Simulation summary

Compound & Case & Functional & Remark & Interatomic distance between bonded As and H atoms [angstrom] & Minimum As–Ga bond length [angstrom] & d$_{max}$(As–Ga) [angstrom] \\
\hline
pristine GaAs(110) & surface As atom (bonded to H and 3 Ga; 0.4 Å below the adsorbate-free surface's top heavy atom) beside the adsorbed product of the step H2S → SH* + H* (H2S dissociates at a bond to H), surface coverage 0.74 nm⁻² & r²SCAN+rVV10 & the product may have lower forms & 1.51 & 2.43 & 2.55 \\